First-principles data

compound  symmetry  functional  result
SrYbF5  C2/c  r2SCAN meta-GGA  principal component of the electric field gradient at the strontium site 3.98 ×10²¹ V/m²; asymmetry parameter of the electric field gradient at Sr 0.35; magnitude of CQ(Sr) 29.4 MHz; highest Sr NQR frequency 4.85 MHz
InTaO4  Cmmm  r2SCAN meta-GGA  principal component of the electric field gradient at the indium site 9.81 ×10²¹ V/m²; asymmetry parameter of the electric field gradient at In 0.33; magnitude of CQ(In) 183 MHz; highest In NQR frequency 30.3 MHz; principal component of the electric field gradient at the tantalum site 31.0 ×10²¹ V/m²; asymmetry parameter of the electric field gradient at Ta 0.80
Ca2Rh2Sn intermetallic  Immm, no. 71  r2SCAN meta-GGA  principal component of the electric field gradient at the tin site 21.2 ×10²¹ V/m²; asymmetry parameter of the electric field gradient at Sn 0.42
Ag2HfSn intermetallic  P4/mmm, no. 123  r2SCAN meta-GGA  principal component of the electric field gradient at the tin site 27.7 ×10²¹ V/m²; asymmetry parameter of the electric field gradient at Sn 0.00